{"formula": "Al2Sc2YN5", "sg": "R3m, rhombohedral", "xc": "PET-MAD-S 1.6+D3(BJ) (machine-learned potential)", "lowest zone-centre optic mode frequency (negative when imaginary) [1/cm]": 122.1}
{"formula": "HfSi7C8", "sg": "P3m1, trigonal", "xc": "PET-OMat-S (machine-learned potential)", "lowest zone-centre optic mode frequency (negative when imaginary) [1/cm]": -36.85}
{"formula": "AlGa2As2Sb", "sg": "Imm2, orthorhombic", "case": "uniaxial strain ε = -0.75% along [100]", "xc": "DFT (PBEsol)", "lowest zone-centre optic mode frequency (negative when imaginary) [1/cm]": 58.23}
{"formula": "LiC", "sg": "Immm, orthorhombic", "case": "biaxially strained by +1% in the (001) plane", "xc": "DFT (PBE)", "lowest zone-centre optic mode frequency (negative when imaginary) [1/cm]": 286.6}
{"formula": "AgLiO", "sg": "I4/mmm, tetragonal", "xc": "r2SCAN+D3(BJ)-ATM", "lowest zone-centre optic mode frequency (negative when imaginary) [1/cm]": 57.08}
{"formula": "Sn3GeSi", "sg": "R3m, rhombohedral", "xc": "PET-OMat-S (machine-learned potential)", "lowest zone-centre optic mode frequency (negative when imaginary) [1/cm]": 29.44}
{"formula": "cubic AlLaO3", "sg": "Pm-3m, cubic", "case": "(001) biaxial strain, ε_∥ = +2%, ε_⊥ = 0", "xc": "revPBE+D3(BJ)", "lowest zone-centre optic mode frequency (negative when imaginary) [1/cm]": 146.4}
{"formula": "PtNa2H6", "sg": "Fm-3m, cubic", "case": "biaxially strained by +3% in the (001) plane", "xc": "DFT (PBEsol)", "lowest zone-centre optic mode frequency (negative when imaginary) [1/cm]": 124.5, "average high-frequency dielectric constant": 3.349, "directionally averaged long-wavelength refractive index": 1.830, "birefringence Δn (n_e − n_o)": 0.001}
{"formula": "Ga3Mo2Hf3", "sg": "P63/mcm, hexagonal", "xc": "PET-OMat-S (machine-learned potential)", "lowest zone-centre optic mode frequency (negative when imaginary) [1/cm]": 60.87}
{"formula": "wurtzite InAs", "sg": "P63mc", "case": "-3% biaxial strain in the (0001) plane", "xc": "DFT (LDA)", "lowest zone-centre optic mode frequency (negative when imaginary) [1/cm]": 36.32}
{"formula": "MnTlCs2F6", "sg": "Fm-3m, cubic", "xc": "PET-OMat-S (machine-learned potential)", "lowest zone-centre optic mode frequency (negative when imaginary) [1/cm]": -457.3}
{"formula": "AlGa6Sb2As5", "sg": "Cm, monoclinic", "xc": "GFN1-xTB (tight binding)", "lowest zone-centre optic mode frequency (negative when imaginary) [1/cm]": 27.10}
{"formula": "HgTe", "sg": "P3221", "case": "-1% biaxial strain in the (0001) plane", "xc": "PET-OMat-S+D3(BJ) (machine-learned potential)", "lowest zone-centre optic mode frequency (negative when imaginary) [1/cm]": 28.74}
{"formula": "BiInSe2Te", "sg": "R3m", "xc": "PET-OMAD-S+D3(BJ) (machine-learned potential)", "lowest zone-centre optic mode frequency (negative when imaginary) [1/cm]": 48.24}
{"formula": "Ga2NaKTe4", "sg": "I422, tetragonal", "case": "ε = +2% along [110], all other strain components zero", "xc": "DFT (PBEsol)", "lowest zone-centre optic mode frequency (negative when imaginary) [1/cm]": 44.28}
{"formula": "AlCuHf", "sg": "F-43m, cubic", "xc": "PET-OMat-S (machine-learned potential)", "lowest zone-centre optic mode frequency (negative when imaginary) [1/cm]": 203.7}
{"formula": "InBi2N3", "sg": "P-3m1, trigonal", "xc": "PET-MAD-S 1.6 (machine-learned potential)", "lowest zone-centre optic mode frequency (negative when imaginary) [1/cm]": -112.6}
{"formula": "Sr2ZrMnO6", "sg": "P4/mmm", "xc": "CHGNet 0.3.0 (machine-learned potential)", "lowest zone-centre optic mode frequency (negative when imaginary) [1/cm]": 21.72}
{"formula": "HfZrO4", "sg": "P-4m2, tetragonal", "case": "at 12 gigapascals", "xc": "PW91", "lowest zone-centre optic mode frequency (negative when imaginary) [1/cm]": 126.0}
{"formula": "SnSi4Ge5", "sg": "R3m, rhombohedral", "xc": "PET-OMat-S (machine-learned potential)", "lowest zone-centre optic mode frequency (negative when imaginary) [1/cm]": 40.47}
{"formula": "Ir3TiSi3Ge", "sg": "Pm, monoclinic", "xc": "SevenNet-0 (machine-learned potential)", "remark": "doubtful: it relaxed to a cell whose proportions differ from the given one's by over 8%", "lowest zone-centre optic mode frequency (negative when imaginary) [1/cm]": 70.22}
{"formula": "Ga2S2Te", "sg": "I41md, tetragonal", "xc": "PET-OMat-S+D3(BJ) (machine-learned potential)", "lowest zone-centre optic mode frequency (negative when imaginary) [1/cm]": 53.58}
{"formula": "GaHgTe2", "sg": "R-3m, rhombohedral", "xc": "DFT (PBEsol)", "lowest zone-centre optic mode frequency (negative when imaginary) [1/cm]": 61.20}
{"formula": "MoW3C4", "sg": "Amm2, orthorhombic", "xc": "MACE-MPA-0 (machine-learned potential)", "lowest zone-centre optic mode frequency (negative when imaginary) [1/cm]": 140.9}
{"formula": "1T-PtSe2", "sg": "P-3m1, trigonal", "xc": "rev-vdW-DF2", "lowest zone-centre optic mode frequency (negative when imaginary) [1/cm]": 158.7}
{"formula": "Zn4OSe3", "sg": "R3m", "xc": "MACE-MPA-0+D3(BJ) (machine-learned potential)", "lowest zone-centre optic mode frequency (negative when imaginary) [1/cm]": -90.39}
{"formula": "CuSrBaO3", "sg": "Imm2, orthorhombic", "xc": "SevenNet-l3i5 (machine-learned potential)", "lowest zone-centre optic mode frequency (negative when imaginary) [1/cm]": 96.17}
{"formula": "SiGe", "sg": "Pmm2, orthorhombic", "xc": "DFT (LDA)", "lowest zone-centre optic mode frequency (negative when imaginary) [1/cm]": 71.62}
{"formula": "ReSnS4", "sg": "P-6m2, hexagonal", "xc": "rVV10", "lowest zone-centre optic mode frequency (negative when imaginary) [1/cm]": 26.60}
{"formula": "AlBiSc2O6", "sg": "P-6m2, hexagonal", "xc": "SevenNet-0 (machine-learned potential)", "lowest zone-centre optic mode frequency (negative when imaginary) [1/cm]": -241.0}
{"formula": "Mg3W2", "sg": "Fmmm, orthorhombic", "xc": "PET-OMAD-S (machine-learned potential)", "lowest zone-centre optic mode frequency (negative when imaginary) [1/cm]": 36.43}
{"formula": "CdZnO2", "sg": "P3m1", "case": "-2.25% biaxial strain in the (0001) plane", "xc": "PET-OMAD-S (machine-learned potential)", "lowest zone-centre optic mode frequency (negative when imaginary) [1/cm]": 57.67}